aqueous conversion of [Bi(NH3)5(H2O)3]³⁺ (square antiprismatic, singlet) to [Bi(NH3)5(H2O)2]³⁺ (capped trigonal prismatic, singlet), balanced by liquid water / ωB97M-V/SMD//B3LYP-D4 with 12 explicit outer waters and a learned potential's vibrations (remark: not checked against measurements; unsure by about 10 kJ/mol) / standard Gibbs energy difference (products − reactants) at 25 °C: 26.0 kJ mol⁻¹
third transition state in the aqueous cleavage of the Zr-N bond of Zr(OH)3-NH2 (a cluster model of the oxidised surface of a nitride of Zr) by H3PO4, 3 further explicit waters, etchant at 1 mol/L, a path on which the metal first binds the new group; at this point: Zr-N breaks and H transfer / B3LYP-D4/C-PCM / distance between the central Zr and the leaving N: 3.047 Å / abs(ν_imag): 159 1/cm
a-SiO2 (4.1 OH/nm²), reaction EtOH → OEt* + H* (by O-H scission, opening one of the surface's Si-O bonds; EtOH = ethanol), 1.45 nm² cell / r2SCAN+rVV10 (remark: this method missed its lab check on barriers; a lower path may exist; one patch of a glass that a learned potential made; the slab has a lower form) / activation energy from the adsorbed state: 1.39 eV / E_TS relative to the separated reactants: 0.39 eV
hydrogenated amorphous carbon (a-C:H) with 36% H (modelled as C96H54), one Ne atom, at one cell's bottleneck, in a ring of 21 C atoms, centred 1.44 Å from the nearest atom of the undisturbed glass, closest contact Ne to H 1.91 Å / r2SCAN+rVV10 (remark: not checked against measurements; the glass is a bond-switching model) / activation energy for permeation, from the gas phase to the top of the easiest path through the glass: 0.68 eV / activation energy for diffusion, from the most stable site to the top of the easiest path through the glass: 0.83 eV / ΔZPE (permeation barrier): 0.03 eV
SiFN(CH3)2* → SiN(CH3)2* + F* on the Si-terminated C54-TiSi2(111) surface / r2SCAN+rVV10//rev-vdW-DF2 (remark: the same calculation in rev-vdW-DF2 missed its lab check) / activation energy (E_a) relative to the adsorbed reactant state: 0.89 eV
B4 ZnO, Cd(Zn), neutral, 1e20 defects/cm³ / PBEsol (partly with r2SCAN force constants) + T-matrix and Boltzmann transport (remark: the same calculation in r2SCAN missed its lab check) / avg. phonon-defect scattering rate (ΔM only, f = 1.5 THz): 0.76 ns⁻¹ / avg. phonon-defect scattering rate (ΔM only, f = 2 THz): 4.1 ns⁻¹ / avg. phonon-defect scattering rate (ΔM only, f = 3 THz): 18 ns⁻¹ / avg. phonon-defect scattering rate (ΔM only, f = 4 THz): 13 ns⁻¹
amorphous Si3N4 with 4.3 NH2 and 4.3 NH per nm², reaction [C7H5O2]* + Ru(tmm)(CO)3 → [C7H5O2]Ru(tmm)(CO)2* + CO (Ru(tmm)(CO)3 = tricarbonyl(trimethylenemethane)ruthenium) at a full inhibitor layer of benzoic acid (bound by PhCOOH + NH2* → C7H5O2* + NH3; 4.3 per nm²), 1.16 nm² cell / HSE06-D3(BJ)//r2SCAN+rVV10 (remark: not checked against measurements; from a constrained structure, not a true saddle; its edge-sharing tetrahedra may be unusually reactive; one patch of a glass that a learned potential made; the slab has a lower form) / E_TS relative to the separated reactants: 5.18 eV / activation energy from the adsorbed state: 5.71 eV
phosphosilicate glass (P/Si molar ratio 0.125, simulated as Si32P4O74), reaction P=O + NH3 → P(NH2)-OH of one molecule with one P=O bond, at one 1.45 Å bond picked for a low transition state and for a low product, with the attacked P bonded to 4 O, and the double bond's O to 1 P / r2SCAN+rVV10 (remark: this method missed its lab check on reaction energies; the glass is a bond-switching model) / product-state energy with the free molecule plus empty glass as the zero of energy (negative = more stable): -0.03 eV